First-principles data

InGaZnO4 (amorphous, quench rate = 3 K/ps), O atom (bonded to 1 Ga and 3 Zn; 3.51 Å from the defect) at an O vacancy (charge +2; the missing O was bonded to 1 In, 1 Ga and 1 Zn; nearest metals Zn at 2.2 Å, Ga at 2.5 Å, In at 2.7 Å, Ga at 3.2 Å and In at 3.4 Å) / r2SCAN (remark: not checked against measurements; a learned potential made the glass; without the cell's charged background, about 0.2 eV higher per unit of positive charge; with the core hole its sign may differ) / initial-state oxygen 1s core-electron binding energy minus its mean value in the film without defects 0.25 eV / initial-state chemical shift of the O 1s XPS binding energy from the same atom's defect-free value 0.23 eV